Formula & Space group & System & Functional & Remark & Surface formation energy [J/m2] \\
\hline
monoclinic Al₂InB₂As₅ & Cm, no. 8 & (010) slab, film thickness 7.5 Å & DFT (PBEsol) & - & 0.67 \\
trigonal Pt₂MgSrSi₂ & P-3m1, no. 164 & (11-20) slab, film thickness 8.5 Å & DFT (PBEsol) & - & 1.16 \\
orthorhombic Zr₂Ni₂Ge₃ & Cmcm, no. 63 & (010) slab, film thickness 8.5 Å & DFT (LDA) & doubtful: it includes the strain energy of another functional's geometry & 1.16 \\
tetragonal BiSr₄Te₂Br & I4/mmm, no. 139 & (100) slab, film thickness 6.6 Å & AM05 & doubtful: it includes the strain energy of another functional's geometry & 0.31 \\
monoclinic Si₂GeN₄ & P2₁/m, no. 11 & (010) slab, film thickness 7.4 Å & rev-vdW-DF2 & doubtful: it includes the strain energy of another functional's geometry & 2.69 \\
YZrP2 & R-3m & (10-10) surface, 6.6 Å film & rMS-RPBEl & doubtful: it includes the strain energy of another functional's geometry & 1.82 \\
monoclinic InSc₂Y₃N₆ & C2/m, no. 12 & (100) slab, film thickness 15.0 Å & r2SCAN+D3(BJ) & - & 2.86 \\
tetragonal TaHfC₂ & P4/nmm, no. 129 & (100) slab, film thickness 9.6 Å & HSE03 & doubtful: it includes the strain energy of another functional's geometry & 3.64 \\
tetragonal NiAsO₄ & I4₁md, no. 109 & (100) slab, film thickness 9.3 Å & MACE-MPA-0 (machine-learned potential) & - & 0.60 \\
monoclinic RhNb & P2₁/m, no. 11 & (010) slab, film thickness 9.1 Å & DFT (LDA) & doubtful: it includes the strain energy of another functional's geometry & 2.65 \\
tetragonal CaCs₂Cl₂I₂ & I4/mmm, no. 139 & (100) slab, film thickness 13.5 Å & hybrid DFT (HSE06) & - & 0.17 \\
tetragonal ZnRh₂Nb & I4/mmm, no. 139 & (100) slab, film thickness 4.0 Å & HISS & doubtful: it includes the strain energy of another functional's geometry & 2.45 \\
tetragonal WAs & I4₁md, no. 109 & (110) slab, film thickness 7.1 Å & DFT (LDA) & doubtful: it includes the strain energy of another functional's geometry & 1.73 \\
hexagonal IrB₃ & P-6m2, no. 187 & (11-20) slab, film thickness 8.7 Å & DFT (PBEsol) & - & 2.22 \\
hexagonal Au₆Ba₂Ge₃ & P-62m, no. 189 & (10-10) slab, film thickness 20.5 Å & r2SCAN+SOC & doubtful: it includes the strain energy of another functional's geometry & 0.55 \\
trigonal InAg₄Au & P3m1, no. 156 & (11-20) slab, film thickness 8.9 Å & HSEsol & doubtful: it includes the strain energy of another functional's geometry & 0.84 \\
V2WMo2 & R-3m & (0001) surface, 4.4 Å film & DFT (r2SCAN) & - & 3.13 \\
Sr2PtNiO6 & R-3 & (11-20) surface, 5.6 Å film & HSEsol & doubtful: it includes the strain energy of another functional's geometry & 1.05 \\
PaO2 & Fm-3m & (110) surface, 7.6 Å film & r2SCAN+SOC & doubtful: it includes the strain energy of another functional's geometry & 1.46 \\
tetragonal PdBaP & I4₁md, no. 109 & (100) slab, film thickness 10.9 Å & TM & doubtful: it includes the strain energy of another functional's geometry & 0.99 \\
orthorhombic Ag₂GeTe₃ & Cmc2₁, no. 36 & (010) slab, film thickness 11.4 Å & DFT (r2SCAN) & - & 0.19 \\
Si2CSn & Fmm2 & (100) surface, 9.2 Å film & r2SCAN+SOC & doubtful: it includes the strain energy of another functional's geometry & 1.05 \\
tetragonal Al₂VTi & I4/mmm, no. 139 & (100) slab, film thickness 7.7 Å & PET-OMat-S (machine-learned potential) & - & 1.67 \\
cubic SnAuAg & F-43m, no. 216 & (110) slab, film thickness 13.6 Å & DFT (r2SCAN) & - & 0.74 \\